- B10O9N4 (space group P-6, no. 174): r2SCAN E_f -2.1 eV atom⁻¹
- titanium thallium boride Ti6TlB11 (space group R-3m, no. 166): PBEsol E_f -1.0 eV atom⁻¹